Calculated properties

triclinic Sr4AgO6 (strontium silver oxide) (space group P-1)
functional: r2SCAN
modulus of rigidity (G): 40 GPa
elastic modulus: 103 GPa

cubic Zn3Sn2Ge5P6 (space group I-43m)
functional: r2SCAN
modulus of rigidity (G): 48 GPa
elastic modulus: 119 GPa

tetragonal ThSb3N (space group P4/nmm)
functional: PBEsol
modulus of rigidity (G): 32 GPa
elastic modulus: 84 GPa

Ba4AgTa3O12 (space group Im-3m)
functional: r2SCAN
modulus of rigidity (G): 66 GPa
elastic modulus: 171 GPa